Computed values

Task: estimate the r2SCAN+rVV10 result for BiCuSe2 (space group No. 156).
Answer: net spin moment 0.0 μB/atom